HSE gives polar orthorhombic (Pca21) ZrO2 with Ba on 3.12% of the cation sites and Mo on 3.12% of the cation sites (stress-free, one quasi-random Zr30BaMoO64 cell, single domain, axis 1 the long one and 3 along the polarization as counted from fluorite) (remark: not checked against measurements) an e33 of -1.86 C/m2, an e31 of -3.17 C/m2, an e32 of -1.74 C/m2, an e15 of -0.49 C/m2 and an e24 of 0.66 C/m2.
r²SCAN predicts that vacancy-compensated Eu-doped Pca2₁ Hf$_{0.5}$Zr$_{0.5}$O$_2$, Eu on 12.5% of cation sites and vacancies on 3.12% of O sites (at zero stress, single quasirandom Hf$_{14}$Zr$_{14}$Eu$_4$O$_{62}$ supercell without domain walls, tensor axes: 1 long axis, 3 along P (P = 0 in fluorite)) (remark: not checked against measurements) has an e33 of -0.71 C/m2, an e31 of -0.45 C/m2, an e32 of -1.15 C/m2, an e15 of 0.13 C/m2 and an e24 of 0.70 C/m2.
r²SCAN+rVV10 gives calcium-doped wurtzite ZnO (25% of cation sites) ((0001) film, ε$_{xx}$ = ε$_{yy}$ = +2%, single SQS cell (Zn$_{36}$Ca$_{12}$O$_{48}$), single ferroelectric domain) (remark: not checked against measurements) an e33 of 1.95 C/m2, an e31 of -0.52 C/m2, an e15 of -0.35 C/m2 and an effective piezoelectric stress coefficient e$_{31}$,f of a clamped film of -2.00 C/m2.
r²SCAN+rVV10 predicts that Pca2₁ Hf$_{0.5}$Zr$_{0.5}$O$_2$ with 6.25% La on cation sites and 3.12% H on anion sites (at zero stress, single quasirandom Hf$_{15}$Zr$_{15}$La$_2$O$_{62}$H$_2$ supercell without domain walls, tensor axes: 1 long axis, 3 along P (P = 0 in fluorite)) (remark: not checked against measurements) has an e33 of -1.57 C/m2, an e31 of -1.62 C/m2, an e32 of -1.62 C/m2, an e15 of -0.25 C/m2 and an e24 of 0.59 C/m2.
r²SCAN+rVV10 gives wurtzite GaN with Mg on 12.5% of the cation sites and Sn on 12.5% of the cation sites (stress-free, one quasi-random Ga36Mg6Sn6N48 cell, single domain) (remark: not checked against measurements) an e33 of 1.05 C/m2, an e31 of -0.50 C/m2, an e15 of -0.34 C/m2 and an effective piezoelectric stress coefficient e$_{31}$,f of a clamped film of -0.81 C/m2.
r²SCAN+rVV10 gives wurtzite-type ZnO containing Sn at 2.08% of cation sites and charge-balancing cation vacancies at 2.08% of cation sites (zero pressure, one Zn$_{46}$SnO$_{48}$ SQS, single-domain state) (remark: not checked against measurements) an e33 of 1.51 C/m2, an e31 of -0.56 C/m2, an e15 of -0.49 C/m2 and an effective piezoelectric stress coefficient e$_{31}$,f of a clamped film of -1.42 C/m2.
HSE predicts that manganese-doped wurtzite ZnO (25% of cation sites) (zero pressure, one Zn$_{36}$Mn$_{12}$O$_{48}$ SQS, single-domain state) (remark: not checked against measurements; an electronic state is unsure) has an e33 of 1.19 C/m2, an e31 of -0.57 C/m2, an e15 of -0.42 C/m2 and an effective piezoelectric stress coefficient e$_{31}$,f of a clamped film of -1.20 C/m2.
r²SCAN gives polar orthorhombic Hf$_{0.5}$Zr$_{0.5}$O$_2$ (space group 29) with a cation-site Sn fraction of 6.25% ((111) film, +2% biaxial strain, Hf$_{15}$Zr$_{15}$Sn$_2$O$_{64}$ SQS cell, single domain, axis 1 = long axis, axis 3 ∥ P (fluorite reference)) (remark: not checked against measurements) an e33 of -2.11 C/m2, an e31 of -4.00 C/m2, an e32 of -2.33 C/m2, an e15 of -0.66 C/m2 and an e24 of 0.52 C/m2.
DFT-LDA predicts that wurtzite-type ZnO substituted with sodium on 8.33% of the cation sites and compensating oxygen vacancies on 4.17% of the oxygen sites (zero pressure, one Zn$_{44}$Na$_4$O$_{46}$ SQS, single-domain state) (remark: not checked against measurements) has an e33 of 1.20 C/m2, an e31 of -0.58 C/m2, an e15 of -0.48 C/m2 and an effective piezoelectric stress coefficient e$_{31}$,f of a clamped film of -1.19 C/m2.
HSE predicts that Al- and V-codoped o-ZrO$_2$ (Pca2₁), Al at 3.12% and V at 3.12% of the cation sublattice (at zero stress, single quasirandom Zr$_{30}$AlVO$_{64}$ supercell without domain walls, tensor axes: 1 long axis, 3 along P (P = 0 in fluorite)) (remark: not checked against measurements) has an e33 of -1.66 C/m2, an e31 of -2.73 C/m2, an e32 of -1.92 C/m2, an e15 of -0.58 C/m2 and an e24 of 0.84 C/m2.